Simulation summary

Task: estimate the r2SCAN ΔSCF result for Ge(La)–Y(La) in hexagonal lanthanum oxide (charge +1, atom: Y with 6 O at 2.23 to 2.48 Å, part of the defect) (remark: such values missed their lab check, which had only other elements).
Answer: Y 3d core-level shift with respect to Y_La in the 0 charge state 0.11 eV, initial-state contribution to the Y 3d core-level shift relative to substitutional Y on the La site in charge state 0 0.04 eV and final-state relaxation contribution to the Y 3d BE shift (reference: Y on the La sublattice at charge 0) 0.07 eV